MS2 gives W₃MoSi₂ (space group Fmm2) a calculated VBM–CBM gap of 0.00 eV.
PBEsol predicts that CsB₃S₅ (space group P1) (ε_[100] = -1.5%, uniaxial) has a calculated VBM–CBM gap of 2.33 eV.
In experiments on GaP0.2As0.8 (alloy, F-43m), the band gap is 1.67 eV (polycrystal, 1e+17 carriers per cm³, 300 K, direct, electroreflectance). HSE06@PBE gives Ga5PAs4 (space group Imm2) (+3% biaxial strain in the (001) plane, other dimensions held) a calculated VBM–CBM gap of 0.86 eV.
r2SCAN+D4 predicts that LuF₃ (space group Pm3̄m) (ε_[001] = -1.2%, uniaxial) has a calculated VBM–CBM gap of 6.56 eV.
LDA gives NbIrCuAl (space group P4₂/mmc) a calculated VBM–CBM gap of 0.00 eV.
r2SCANh gives Mo3WTe8 (space group Imm2) (+1.5% biaxial strain in the (010) plane) a calculated VBM–CBM gap of 1.15 eV.
PBEsol+DMFT gives CaFeSi2 (space group Cmcm) (on the lattice of CaFeGe2) a calculated VBM–CBM gap of 0.00 eV.
M06-2X gives GeIn₂Te₄ (space group I4̄) a calculated VBM–CBM gap of 3.04 eV.